| Crystal | Space group | System | Theory | Remark | Formation energy relative to that of H's most stable site (extreme Cu-rich limit, where a native defect costs no energy) [eV] | Formation energy relative to that of H's most stable site (extreme Al-rich limit, where a native defect costs no energy) [eV] | Formation energy relative to that of H's most stable site (chemical potentials midway between their two extremes) [eV] |
|---|---|---|---|---|---|---|---|
| tetragonal Al2Cu | I4/mcm, tetragonal | H_i–V_Al complex | r²SCAN | not checked against measurements | 0.76 | 1.20 | 0.98 |